Calculated properties

Crystal & Case & Method & Remark & E_ads of both co-adsorbed molecules before reaction (negative if bound) [eV] & Energy change on going from the separated reactants to the separated products [eV] & Reaction energy ΔE, separated reactants → separated products, at the most favorable site found [eV] & Reaction energy excluding product desorption (separated reactants to adsorbed products) [eV] & Energy cost of releasing both volatile products from the surface into the gas phase [eV] \\
\hline
hydroxylated (101) surface of α-cristobalite SiO2, 4.9 OH nm⁻², all single silanols & reaction O-SiHCl2* + H2O + H2O → O-SiHCl(OH)* + HCl + H2O (co-reactant's ligand exchange; following O-H* + SiHCl3 → O-SiHCl2* + HCl; the grafted Si is bonded to one O of the surface), 1.63 nm² cell & HSE06-D3(BJ)//r2SCAN+rVV10 & not checked against measurements & -1.25 & -0.30 & -0.34 & -1.14 & 0.84 \\